Computed values

Compound, Space group, Case, Functional, Result
Hf3C2N, No. 12, +0.75% biaxial strain in the (010) plane, DFT (PBEsol), electronic DOS in a window of about ±0.4 eV centered on the Fermi energy 0.194 states/eV per atom; strain-induced change in total energy 2.444 meV atom⁻¹; average in-plane stress (tensile positive) 4.391 GPa
NaSrLaTeO6, F-43m, -, SevenNet-0 (machine-learned potential), atomic volume 13.7 Å^3/atom